Calculated properties

With rSCAN, we obtain for a neutral O self-interstitial in Sc4CdZnO8 (space group F-43m) (28-atom cell, from the pure elements) (remark: doubtful: it includes the strain energy of another functional's geometry) an E_form of 1.41 eV.